Calculated properties

Crystal  System  Method  Remark  O K-edge absorption onset at a cross section of 0.25 Mb [eV]  Spectral centroid E_c of the oxygen K-edge absorption in the range 528 to 548 eV [eV]  Energy of the 1st of 3 peaks in the oxygen K-edge X-ray absorption spectrum [eV]  Energy position of oxygen K-edge XANES peak 2 of 3 [eV]  O K-edge photoabsorption peak location (no. 3 of 3) [eV]
InGaZnO4 (amorphous)  O atom (neighbours Ga at 1.79 Å (which has 4 O), Zn at 1.93 Å (4 O), Zn at 1.94 Å (4 O)), defect-free, quenched sample 8, 1 eV broadening, energy scale calibrated to ZnO's measured peak  LAK with a full core hole on r²SCAN geometries  such values missed their lab check; a learned potential made the glass  532.19  538.53  535.1  537.4  545.6